Calculated properties

[PBEsol ΔSCF on r²SCAN geometries] alpha-Al2O3 in R-3c, F on O's site next to Zn on Al's site, charge 0, atom: Zn with 5 O at 1.89 to 2.22 Å and 1 F at 2.36 Å, part of the defect (remark: such values missed their lab check, which had only other elements): Zn 2p XPS chemical shift vs. Zn on the Al site (q = -1) = 0.73 eV
[LAK ΔSCF on r²SCAN geometries] non-crystalline In–Ga–Zn oxide with [In]:[Ga]:[Zn] = 5:1:3, Zn atom (neighbours O at 1.98, 1.99 and 1.99 Å; H at 1.63 Å; nearest metal Zn at 2.86 Å; 1.63 Å from the defect) at interstitial H (charge -1; as H on metal; nearest metals Zn at 1.6 Å, Zn at 1.7 Å, Zn at 2.9 Å, In at 2.9 Å and Ga at 3.0 Å) (remark: not checked against measurements; a learned potential made the glass; usually not the lowest form at this charge; without the cell's charged background, about 0.2 eV higher per unit of positive charge): ΔE_B(Zn 2p) with respect to the pristine-film Zn average = -0.15 eV
[HSE06 ΔSCF on r²SCAN geometries] non-crystalline In–Ga–Zn oxide with [In]:[Ga]:[Zn] = 2:1:2, Zn atom (neighbours O at 1.94, 1.95 and 2.08 Å; H at 1.70 Å; nearest metal Zn at 2.75 Å; 1.7 Å from the defect) at interstitial H (charge -1; as H on metal; nearest metals Zn at 1.7 Å, In at 1.8 Å, In at 2.4 Å, In at 3.1 Å and Zn at 3.6 Å) (remark: not checked against measurements; a learned potential made the glass; usually not the lowest form at this charge; without the cell's charged background, about 0.2 eV higher per unit of positive charge): ΔE_B(Zn 2p) with respect to the pristine-film Zn average = 0.05 eV
[r²SCAN ΔSCF] amorphous In-Zn oxide (In:Zn = 1:3), Zn atom (neighbours O at 1.98, 1.99, 2.00 and 2.01 Å; nearest metal Zn at 2.81 Å), defect-free, quenched sample 4 (remark: not checked against measurements; a learned potential made the glass): ΔE_B(Zn 2p) with respect to the pristine-film Zn average = -0.28 eV
[HSE06 ΔSCF on r²SCAN geometries] amorphous In-Ga-Zn oxide (In:Ga:Zn = 3:1:2), Zn atom (neighbours O at 1.99, 2.05, 2.05 and 2.14 Å; H at 1.82 Å; nearest metal In at 2.74 Å; 1.82 Å from the defect) at interstitial H (charge -1; as H on metal; nearest metals Zn at 1.8 Å, In at 1.9 Å, In at 2.8 Å, Zn at 3.1 Å and Ga at 3.3 Å) (remark: not checked against measurements; a learned potential made the glass; usually not the lowest form at this charge; without the cell's charged background, about 0.2 eV higher per unit of positive charge): ΔE_B(Zn 2p) with respect to the pristine-film Zn average = -0.18 eV
[LAK ΔSCF on r²SCAN geometries] non-crystalline In–Ga–Zn oxide with [In]:[Ga]:[Zn] = 1:2:1, Zn atom (neighbours O at 1.87, 1.92, 2.08 and 2.44 Å; nearest metal Ga at 3.10 Å; 2.49 Å from the defect) at an O vacancy (charge +2; the missing O was bonded to 1 In, 2 Ga and 1 Zn; nearest metals Ga at 2.4 Å, Zn at 2.5 Å, In at 2.5 Å, Ga at 2.8 Å and Ga at 3.6 Å) (remark: not checked against measurements; a learned potential made the glass; without the cell's charged background, about 0.2 eV higher per unit of positive charge): ΔE_B(Zn 2p) with respect to the pristine-film Zn average = 0.70 eV
[HSE06 ΔSCF on r²SCAN geometries] InGaZnO4 in the amorphous state, Zn atom (neighbours O at 1.98, 2.00 and 2.01 Å; H at 1.65 Å; nearest metal Zn at 2.66 Å; 1.65 Å from the defect) at an O vacancy holding one H (charge +1; as H on metal; the missing O was bonded to 1 Ga and 3 Zn; nearest metals Zn at 1.8 Å, Zn at 1.9 Å, Zn at 2.6 Å, Ga at 3.0 Å and In at 3.4 Å) (remark: not checked against measurements; a learned potential made the glass; without the cell's charged background, about 0.2 eV higher per unit of positive charge): ΔE_B(Zn 2p) with respect to the pristine-film Zn average = 0.42 eV
[r²SCAN ΔSCF] amorphous ternary oxide containing gallium and zinc in a mole ratio of 1 to 1, Zn atom (with a share of the trapped electrons; neighbours O at 1.96, 2.01 and 2.21 Å; nearest metal Ga at 2.38 Å; 1.82 Å from the defect) at an O vacancy holding one H (charge -1; as H on metal; the missing O was bonded to 2 Ga and 2 Zn; nearest metals Ga at 1.3 Å, Zn at 1.8 Å, Zn at 2.1 Å, Zn at 3.2 Å and Zn at 3.4 Å) (remark: not checked against measurements; a learned potential made the glass; metals trap two of the electrons, and in HSE06 such forms are almost never as stable as charge +1; without the cell's charged background, about 0.2 eV higher per unit of positive charge): ΔE_B(Zn 2p) with respect to the pristine-film Zn average = -0.48 eV
[HSE06 ΔSCF on r²SCAN geometries] amorphous ternary oxide containing gallium and zinc in a mole ratio of 2 to 1, Zn atom (neighbours O at 1.91, 1.93, 2.06 and 2.11 Å; nearest metal Zn at 2.74 Å; 3.86 Å from the defect) at an O vacancy (charge +2; the missing O was bonded to 1 Ga and 2 Zn; nearest metals Ga at 1.9 Å, Zn at 2.9 Å, Ga at 2.9 Å, Zn at 3.0 Å and Zn at 3.1 Å) (remark: not checked against measurements; a learned potential made the glass; without the cell's charged background, about 0.2 eV higher per unit of positive charge): ΔE_B(Zn 2p) with respect to the pristine-film Zn average = 0.20 eV
[PBEsol ΔSCF on HSE06 geometries] non-crystalline SiO2 layer over a non-crystalline InGaZnO4 underlayer, Zn atom (bonded to 4 O at 1.95 to 2.09 Å; 6.3 Å into the amorphous InGaZnO4 from the interface) in a stack (remark: atoms' shifts narrowly missed their lab check; one small model of the interface): Zn 2p XPS peak shift towards higher binding energy from the average position inside the amorphous InGaZnO4 = 0.17 eV, Zn 2p XPS shift (initial-state part, referenced to the average peak position inside the amorphous InGaZnO4 film) = 0.12 eV, core-hole screening contribution to the Zn 2p shift with respect to the average line in the interior of the amorphous InGaZnO4 = 0.05 eV
[HSE06 ΔSCF on r²SCAN geometries] non-crystalline In–Ga–Zn oxide with [In]:[Ga]:[Zn] = 4:2:3, Zn atom (with a share of the trapped electrons; neighbours O at 1.94, 2.11 and 2.11 Å; nearest metal Ga at 2.46 Å; 4.82 Å from the defect) at interstitial H (charge -1; as a hydroxyl; nearest metals In at 2.3 Å, In at 2.5 Å, Zn at 2.5 Å, In at 2.6 Å and In at 2.8 Å) (remark: not checked against measurements; a learned potential made the glass; metals trap two of the electrons, and in HSE06 such forms are almost never as stable as charge +1; without the cell's charged background, about 0.2 eV higher per unit of positive charge): ΔE_B(Zn 2p) with respect to the pristine-film Zn average = 0.30 eV
[PBEsol ΔSCF on HSE06 geometries] non-crystalline HfO2 layer over a non-crystalline InGaZn4O7 underlayer, Zn atom (bonded to 4 O at 1.93 to 2.13 Å; 6.9 Å into the amorphous InGaZn4O7 from the interface) in a stack (remark: atoms' shifts narrowly missed their lab check; one small model of the interface): Zn 2p XPS peak shift towards higher binding energy from the average position inside the amorphous InGaZn4O7 = -0.16 eV, Zn 2p XPS shift (initial-state part, referenced to the average peak position inside the amorphous InGaZn4O7 film) = -0.16 eV, core-hole screening contribution to the Zn 2p shift with respect to the average line in the interior of the amorphous InGaZn4O7 = 0.00 eV
[HSE06 ΔSCF] non-crystalline HfO2 layer over a non-crystalline In3GaZn2O8 underlayer, Zn atom (bonded to 4 O at 2.04 to 2.13 Å; 1.9 Å from the defect's centre; 1.6 Å into the amorphous In3GaZn2O8 from the interface) at an O vacancy (charge 0; 1.6 Å into the amorphous In3GaZn2O8 from the interface) in a stack (remark: atoms' shifts narrowly missed their lab check; one small model of the interface): Zn 2p binding energy shift relative to the average inside the defect-free amorphous In3GaZn2O8 = -0.11 eV
[LAK ΔSCF on r²SCAN geometries] amorphous ternary oxide containing gallium and zinc in a mole ratio of 5 to 1, Zn atom (neighbours O at 1.88, 1.92, 1.97 and 2.00 Å; nearest metal Ga at 3.00 Å; 2.52 Å from the defect) at interstitial H (charge +1; as a hydroxyl; nearest metals Ga at 2.5 Å, Ga at 2.5 Å, Zn at 2.5 Å, Zn at 2.5 Å and Ga at 2.6 Å) (remark: not checked against measurements; a learned potential made the glass; includes a lasting rearrangement of the glass; without the cell's charged background, about 0.2 eV higher per unit of positive charge): ΔE_B(Zn 2p) with respect to the pristine-film Zn average = -0.57 eV
[r²SCAN ΔSCF] amorphous In-Ga-Zn oxide (In:Ga:Zn = 2:1:3), Zn atom (neighbours O at 1.92 and 1.92 Å; H at 1.55 Å; nearest metal Zn at 2.90 Å; 1.55 Å from the defect) at an O vacancy holding two H (charge 0; as two H on metals; the missing O was bonded to 1 In and 2 Zn; nearest metals Zn at 2.2 Å, In at 2.2 Å, Zn at 2.4 Å, In at 2.9 Å and Zn at 3.2 Å) (remark: not checked against measurements; a learned potential made the glass): ΔE_B(Zn 2p) with respect to the pristine-film Zn average = 1.02 eV
[r²SCAN ΔSCF] non-crystalline In–Ga–Zn oxide with [In]:[Ga]:[Zn] = 1:1:2, Zn atom (neighbours O at 2.01, 2.06, 2.06, 2.13 and 2.18 Å; nearest metal Ga at 2.99 Å), sample 3, generated by quenching, no defect introduced (remark: not checked against measurements; a learned potential made the glass): ΔE_B(Zn 2p) with respect to the pristine-film Zn average = 0.18 eV
[PBEsol ΔSCF on r²SCAN geometries] wurtzite ZnO in P63mc, Zn-site Ag, charge -1, atom: Zn with 4 O at 1.91 to 1.99 Å, 3.2 Å from the defect (remark: such values missed their lab check, which had only other elements): ΔBE(Zn 2p) vs. defect-free bulk = -0.52 eV
[HSE06 ΔSCF on r²SCAN geometries] non-crystalline In–Ga–Zn oxide with [In]:[Ga]:[Zn] = 2:1:1, Zn atom (neighbours O at 1.94, 2.04 and 2.06 Å; H at 1.65 Å; nearest metal Zn at 2.82 Å; 1.65 Å from the defect) at an O vacancy holding one H (charge +1; as H on metal; the missing O was bonded to 2 In and 2 Zn; nearest metals Zn at 1.8 Å, Zn at 2.0 Å, In at 2.3 Å, In at 2.6 Å and Ga at 3.4 Å) (remark: not checked against measurements; a learned potential made the glass; without the cell's charged background, about 0.2 eV higher per unit of positive charge): ΔE_B(Zn 2p) with respect to the pristine-film Zn average = 0.85 eV
[r²SCAN ΔSCF] amorphous In-Ga-Zn oxide (In:Ga:Zn = 3:1:1), Zn atom (neighbours O at 1.98, 2.00, 2.02, 2.08 and 2.11 Å; nearest metal Ga at 2.79 Å), defect-free, quenched sample 2 (remark: not checked against measurements; a learned potential made the glass): ΔE_B(Zn 2p) with respect to the pristine-film Zn average = -0.18 eV
[LAK ΔSCF on r²SCAN geometries] non-crystalline In–Ga–Zn oxide with [In]:[Ga]:[Zn] = 1:3:2, Zn atom (neighbours O at 1.98, 2.07 and 2.14 Å; H at 1.86 Å; nearest metal Ga at 2.50 Å; 1.41 Å from the defect) at an O vacancy holding one H (charge -1; as H on metal; the missing O was bonded to 1 In, 1 Ga and 2 Zn; nearest metals Zn at 1.4 Å, Ga at 1.6 Å, Zn at 2.3 Å, In at 2.4 Å and Ga at 3.4 Å) (remark: not checked against measurements; a learned potential made the glass; it may ionize in a larger cell; metals trap two of the electrons, and in HSE06 such forms are almost never as stable as charge +1; without the cell's charged background, about 0.2 eV higher per unit of positive charge): ΔE_B(Zn 2p) with respect to the pristine-film Zn average = -0.45 eV
[HSE06 ΔSCF on r²SCAN geometries] non-crystalline In–Ga–Zn oxide with [In]:[Ga]:[Zn] = 5:1:6, Zn atom (neighbours O at 1.93, 1.96, 1.99 and 2.02 Å; nearest metal Zn at 2.76 Å), sample 3, generated by quenching, no defect introduced (remark: not checked against measurements; a learned potential made the glass): ΔE_B(Zn 2p) with respect to the pristine-film Zn average = -0.08 eV
[LAK ΔSCF on r²SCAN geometries] amorphous ternary oxide containing indium and zinc in a mole ratio of 1 to 5, Zn atom (with a share of the trapped electrons; neighbours O at 1.96, 2.01 and 2.06 Å; nearest metal Zn at 2.48 Å; 3.6 Å from the defect) at interstitial H (charge -1; as a hydroxyl; nearest metals Zn at 2.4 Å, Zn at 2.5 Å, In at 2.6 Å, Zn at 2.7 Å and In at 2.9 Å) (remark: not checked against measurements; a learned potential made the glass; it may ionize in a larger cell; metals trap two of the electrons, and in HSE06 such forms are almost never as stable as charge +1; without the cell's charged background, about 0.2 eV higher per unit of positive charge): ΔE_B(Zn 2p) with respect to the pristine-film Zn average = -0.30 eV
[r²SCAN ΔSCF] amorphous Ga-Zn oxide (Ga:Zn = 1:2), Zn atom (neighbours O at 1.88, 1.89 and 1.93 Å; nearest metal Ga at 2.91 Å; 2.44 Å from the defect) at interstitial H (charge +1; as a hydroxyl; nearest metals Ga at 2.4 Å, Zn at 2.4 Å, Zn at 2.4 Å, Zn at 2.7 Å and Zn at 2.9 Å) (remark: not checked against measurements; a learned potential made the glass; includes a lasting rearrangement of the glass; without the cell's charged background, about 0.2 eV higher per unit of positive charge): ΔE_B(Zn 2p) with respect to the pristine-film Zn average = 1.06 eV
[HSE06 ΔSCF on r²SCAN geometries] amorphous In-Ga-Zn oxide (In:Ga:Zn = 3:2:1), Zn atom (neighbours O at 1.94, 2.02, 2.02 and 2.03 Å; nearest metal In at 3.08 Å), defect-free, quenched sample 1 (remark: not checked against measurements; a learned potential made the glass): ΔE_B(Zn 2p) with respect to the pristine-film Zn average = 0.06 eV